DFT results

Compound & System & Method & Remark & log10 of the rate in s⁻¹ at which a free site reacts over the barrier with the gas at 1 Torr, 25 °C & log10 of the rate in s⁻¹ at which a free site reacts over the barrier with the gas at 1 Torr, 250 °C & log10 of the rate in s⁻¹ at which a free site reacts over the barrier with the gas at 1 Torr, 600 °C & log10 of the first-order rate constant in s⁻¹ for reaction of the adsorbed reactant at 25 °C & log10 of the first-order rate constant in s⁻¹ for reaction of the adsorbed reactant at 250 °C & log10 of the first-order rate constant in s⁻¹ for reaction of the adsorbed reactant at 600 °C \\
\hline
bare tetragonal SrTiO3(001), SrO-ended & etch step CH2F2(g) → CH2F (on 1 O and 1 Sr) + F (on 2 Sr), with the surface's Ti-O and Sr-O parted (CH2F2 breaking its C-F bond), 1.21 nm² cell & transition-state theory on HSE06-D3(BJ)//r²SCAN+rVV10 & not checked against measurements & -25.9 & -14.0 & -7.4 & -23.4 & -8.1 & 0.2 \\